CrGeV6 (Pm-3); SCAN; N(E) within ~0.2 eV of E_F 0.758 states/eV per atom